First-principles data

Compound & Space group & Functional & Result \\
\hline
Ti2CSb & P63/mmc & LDA & density of states within about 0.2 eV of the Fermi energy 0.675 states/eV per atom \\
Zn$_3$SSe$_2$ & I-4m2, tetragonal & G0W0+BSE & real part of the complex refractive index at 589 nm with excitonic effects 2.734 \\